C18H16N2O4 (P-1), at 3 GPa
functional: r2SCAN+D3(BJ)
remark: doubtful
mean electron mass: 2.59 m_e

RuO4 (C2/c), at 1 GPa
functional: r2SCAN+D3(BJ)
mean electron mass: 2.40 m_e

CaAu2GeS2Se2 (C2)
functional: vdW-DF-cx
mean electron mass: 0.31 m_e

Cl (Cmce), at 1.5 GPa
functional: rev-vdW-DF2
remark: doubtful
mean electron mass: 2.41 m_e